Computed values

The B<sub>i</sub> defect in Heusler Co<sub>2</sub>MnSn was studied in r²SCAN (remark: sensitive to the k-mesh), where its binding energy of one added B atom equals -1.55 eV. The B<sub>i</sub> defect in ordered Mg<sub>0.25</sub>Cd<sub>0.75</sub>Te (space group P-43m, No. 215) was studied in r2SCAN+rVV10 (remark: with the framework broken), where its binding energy of one added B atom equals -4.39 eV.